[CCSD(T)//ωB97X-D3(BJ)] gas-phase reaction e + SnBrI2 → SnBrI + I⁺ + 2e (remark: not checked against measurements): thermochemical onset at 0 K = 11.13 eV
[DFT (r2SCAN)] Pca2₁ ZrO2 with 6.25% Ga on cation sites and 3.12% F on anion sites, stress-free, one SQS (Zr30Ga2O62F2), homogeneous switching, polar layers become spacers and spacers become polar (remark: not checked against measurements): energy barrier to polarisation reversal, ΔE_b = 42.3 meV per formula unit, E_reversed − E_initial (dopants fixed in place) = 34.6 meV per formula unit, P_sp (half the switching charge along c) = 42.9 μC cm⁻²
[LAK + defect scattering theory] copper dialuminide (CuAl2) in I4/mcm, No. 140, off-center Cl_Cu (remark: not checked against measurements): isotropic average of the dilute-limit defect resistivity per at.% = 13.9 μΩ cm per at.%
[HSE06 (partly with r²SCAN force constants) + T-matrix and Boltzmann transport] monoclinic gallia, Cl_O, threefold-coordinated O site with two octahedral Ga neighbors, charge state +1, free-carrier scattering neglected, defect concentration 1×10²⁰ cm⁻³, directionally averaged (remark: the same calculation in r2SCAN missed its lab check on dopants that give free carriers; the defect's scattering is probably a little low): phonon thermal conductivity at 200 K = 23.4 W m⁻¹ K⁻¹, phonon thermal conductivity at 400 K = 10.8 W m⁻¹ K⁻¹, phonon thermal conductivity at 600 K = 7.21 W m⁻¹ K⁻¹